* Ag₅Al₂ (#2): DFT-r2SCAN near-Fermi-level density of states (DOS, window half-width ≈ 0.4 eV) 0.264 states/eV per atom
* TaMoN (#129), point defect Sb_Mo, 12.5% Sb: DFT-HSE06 near-Fermi-level density of states (DOS, window half-width ≈ 0.4 eV) 0.189 states/eV per atom
* ZrInSb₂ (#38): DFT (LDA) near-Fermi-level density of states (DOS, window half-width ≈ 0.4 eV) 0.372 states/eV per atom
* Pd₃Te₂Se₂ (#8): r2SCAN+SOC near-Fermi-level density of states (DOS, window half-width ≈ 0.4 eV) 0.488 states/eV per atom
* SnGe₁₁ (#146), neutral point defect Ge_Sn, 48-atom cell: HSE03 near-Fermi-level density of states (DOS, window half-width ≈ 0.4 eV) 0.024 states/eV per atom
* Nb₂TiVO₈ (#65): DFT-HSE06 near-Fermi-level density of states (DOS, window half-width ≈ 0.4 eV) 0.184 states/eV per atom, spin polarisation near the Fermi level 63.87 %, largest single-site spin moment (m_max) 1.726 μ_B
* Sc₂PtNiZn₄ (#38): DFT-PBEsol near-Fermi-level density of states (DOS, window half-width ≈ 0.4 eV) 0.533 states/eV per atom
* TaSiTe (#129), point defect Se_Te, 1 in 8: N12 near-Fermi-level density of states (DOS, window half-width ≈ 0.4 eV) 0.442 states/eV per atom
* BaPd2Ga (Pmmn), neutral Ba interstitial, 32-atom cell: DFT-HSE06 near-Fermi-level density of states (DOS, window half-width ≈ 0.4 eV) 0.310 states/eV per atom
* MgSc₄PtCu₂ (#166): DFT-PBEsol near-Fermi-level density of states (DOS, window half-width ≈ 0.4 eV) 0.802 states/eV per atom
* Mn₂ZnGa₉ (#8), close pair: DFT-r2SCAN near-Fermi-level density of states (DOS, window half-width ≈ 0.4 eV) 0.456 states/eV per atom, spin polarisation near the Fermi level -37.97 %, net spin magnetic moment per cell 11.85 μ_B, largest single-site spin moment (m_max) 3.147 μ_B
* Ti₃Nb₂Al₂C₃ (#166), neutral point defect Ti_Nb, 40-atom cell: DFT-r2SCAN near-Fermi-level density of states (DOS, window half-width ≈ 0.4 eV) 0.345 states/eV per atom
* Y₃GeTe₂ (#164), neutral point defect Hᵢ, 24-atom cell: r2SCAN+SOC near-Fermi-level density of states (DOS, window half-width ≈ 0.4 eV) 0.300 states/eV per atom
* Y5Sc4In4 (P-1): optB88-vdW near-Fermi-level density of states (DOS, window half-width ≈ 0.4 eV) 1.151 states/eV per atom
* A15 triniobium aluminide (#223), point defect W_Al, 1 in 8: r2SCAN+SOC near-Fermi-level density of states (DOS, window half-width ≈ 0.4 eV) 1.076 states/eV per atom
* TiPd₆In (#123), neutral point defect V_Pd (next to 2 In, 8 Pd and 2 Ti), 32-atom cell: r2SCAN+D3(BJ)-ATM near-Fermi-level density of states (DOS, window half-width ≈ 0.4 eV) 0.406 states/eV per atom
* La₂Cu₂P₃ (#2), point defect Sb_P (8-fold site), 1 in 12: DFT-HSE06 near-Fermi-level density of states (DOS, window half-width ≈ 0.4 eV) 0.051 states/eV per atom
* MgPtGa₃ (#107), point defect Li_Mg, 20% Li: r2SCAN+SOC near-Fermi-level density of states (DOS, window half-width ≈ 0.4 eV) 0.350 states/eV per atom
* BaAu₂GeSn (#129): r2SCAN+D3(BJ)-ATM near-Fermi-level density of states (DOS, window half-width ≈ 0.4 eV) 0.406 states/eV per atom
* Sn₂Pt₃S₂Se₈ (#156), neutral point defect Seᵢ, 45-atom cell: rVV10 near-Fermi-level density of states (DOS, window half-width ≈ 0.4 eV) 0.251 states/eV per atom
* AuCu₅Sn₅Bi (#1), neutral point defect V_Sn (site 1 of 5), 24-atom cell: r2SCAN+SOC near-Fermi-level density of states (DOS, window half-width ≈ 0.4 eV) 0.362 states/eV per atom
* Zr₂Nb₃Fe (#166), point defect Co_Fe, 1 in 4: DFT-PBEsol near-Fermi-level density of states (DOS, window half-width ≈ 0.4 eV) 0.953 states/eV per atom
* pyrite-type iridium oxide: HSE12s near-Fermi-level density of states (DOS, window half-width ≈ 0.4 eV) 0.545 states/eV per atom
* UOs₂Si₂ (#12), neutral point defect V_Os, 30-atom cell: SOGGA near-Fermi-level density of states (DOS, window half-width ≈ 0.4 eV) 1.177 states/eV per atom, net spin magnetic moment per cell 0.003 μ_B, largest single-site spin moment (m_max) 1.417 μ_B
* Ir₅In₂Sn₅ (#107), neutral point defect V_Sn (site 1 of 2), 36-atom cell: DFT-HSE06 (remark: doubtful: the average over energy may be far from the value at the Fermi level itself, and can even change the other way) near-Fermi-level density of states (DOS, window half-width ≈ 0.4 eV) 0.298 states/eV per atom
* Nb2TiSiC4 (P3m1): DFT-r2SCAN near-Fermi-level density of states (DOS, window half-width ≈ 0.4 eV) 0.414 states/eV per atom
* BaAu₃Si (#129): r2SCAN+D3(BJ) near-Fermi-level density of states (DOS, window half-width ≈ 0.4 eV) 0.405 states/eV per atom
* A15 Mo₃Ge (#223), point defect Co_Ge, 12.5% Co: DFT-PBEsol near-Fermi-level density of states (DOS, window half-width ≈ 0.4 eV) 0.572 states/eV per atom
* Mg2Pd9In (P4/mmm): r2SCAN-L near-Fermi-level density of states (DOS, window half-width ≈ 0.4 eV) 0.825 states/eV per atom
* Ca₂PdAu₃In₂ (#156), neutral point defect V_Au (next to 3 Au, 4 Ca, 3 In and 1 Pd), 32-atom cell: r2SCAN+SOC near-Fermi-level density of states (DOS, window half-width ≈ 0.4 eV) 0.433 states/eV per atom
* Pd₆Au₅Al (#71), neutral point defect V_Pd (next to 2 Al, 6 Au and 5 Pd), 24-atom cell: r2SCAN+SOC near-Fermi-level density of states (DOS, window half-width ≈ 0.4 eV) 0.377 states/eV per atom
* Heusler FeCo₂Ga, point defect Sn_Co, 1 in 16: DFT-r2SCAN near-Fermi-level density of states (DOS, window half-width ≈ 0.4 eV) 0.328 states/eV per atom, spin polarisation near the Fermi level -4.27 %, net spin magnetic moment per cell 43.82 μ_B, largest single-site spin moment (m_max) 3.070 μ_B